{"formula": "Cl-terminated Ge(111) (one Cl per surface Ge atom)", "case": "etch step (*Ge)3GeCl + MeOH(g) → (*Ge)3Ge(OCH3) + HCl(g) (MeOH replacing Cl), 1.25 nm² cell", "xc": "r²SCAN+rVV10", "remark": "not checked against measurements", "energy change on adsorption of the intact reactant (negative if bound) [eV]": -0.22, "energy of the separated products relative to the separated reactants [eV]": 0.43, "E(adsorbed products) − E(separated reactants) [eV]": 0.23, "energy required to desorb the volatile reaction product [eV]": 0.20}